When Al2Ga8Ag (space group P4/mmm) is calculated with DFT (r2SCAN), the aluminum 3p occupation number per atom is 1.8 and the occupied Al 3p band center relative to the Fermi level is -4.99 eV.